DFT results

1. zinc-blende AsGa, interstitial Li complexed with Ga-site Be, charge 0: r2SCAN net atomic charge from Bader analysis for one As atom 5.6 Å from the center of the defect -0.65 e